{"formula": "monoclinic S4 Sb6 Te5", "sg": "Cm", "xc": "r²SCAN+D3(BJ)", "calculated band gap [eV]": 0.52}